We ran r2SCAN+rVV10 on Bi12Pt4Sr (Im-3) and found that its ΔEf is -0.3 eV/atom.
Experimentally, ZnAs2 (P21/c) has a formation enthalpy of -10 kcal/mol (298 K). We ran HSE06 on zinc diarsenide (ZnAs2) (P4_32_12) and found that its ΔEf is -0.2 eV/atom.
When Cu2HgSe3SnTe (Cm) is calculated with r2SCANh, the ΔEf is -0.3 eV/atom.
We ran r²SCAN on Ta3V7Si6 (Cm) and found that its ΔEf is -0.6 eV/atom.
We ran r²SCAN on lithium indium oxide (LiInO2) (I4_1/amd) and found that its ΔEf is -2.0 eV/atom.
We ran r²SCAN on LaN2Nb (Pnma) and found that its ΔEf is -1.4 eV/atom.
When CaNi2Sn (Pmma) is calculated with r²SCAN, the ΔEf is -0.3 eV/atom.
When CSi53 (F-43m) is calculated with HSE06, the ΔEf is 0.0 eV/atom.
We ran r²SCAN on FeHf8Sb5Ti2 (I422) and found that its ΔEf is -0.5 eV/atom.
When zinc tin antimonide (ZnSnSb2) (I-42d) is calculated with r²SCAN, the ΔEf is -0.1 eV/atom.
When scandium(III) selenide (Sc2Se3) (Fddd) is calculated with r²SCAN, the ΔEf is -2.0 eV/atom.
We ran r²SCAN on Cu3In4N5Sr8 (Immm) and found that its ΔEf is -0.6 eV/atom.
When Co12P7Sc2 (P-6) is calculated with r²SCAN, the ΔEf is -0.7 eV/atom.
When In2Sc3Te6 (C2/m) is calculated with r2SCAN+rVV10, the ΔEf is -1.1 eV/atom.
When Be16PbSe32Zn15 (I-4) is calculated with HSEsol, the ΔEf is -0.9 eV/atom.
We ran PBEsol on Mo2Si (I4/mcm) and found that its ΔEf is -0.4 eV/atom.
When GeHf (Immm) is calculated with r²SCAN, the ΔEf is -0.5 eV/atom.
When Ge2LaPd2 (I4/mmm) is calculated with r²SCAN, the ΔEf is -0.9 eV/atom.
We ran r2SCAN+rVV10 on BiLa2N (P4/nmm) and found that its ΔEf is -1.5 eV/atom.
When CHgTe (Pmma) is calculated with r2SCAN+rVV10, the ΔEf is 0.9 eV/atom.
We ran r2SCAN+U on Cu8O16Sr7Ti (I4/mmm) and found that its ΔEf is -2.0 eV/atom.
We ran r²SCAN on Ti4TaC4 (C2/m) and found that its ΔEf is -0.9 eV/atom.
We ran PBEsol on Mg4NaPd5 (P4/mmm) and found that its ΔEf is -0.6 eV/atom.
We ran r2SCAN+rVV10 on Nb3O24P6W (R3) and found that its ΔEf is -2.5 eV/atom.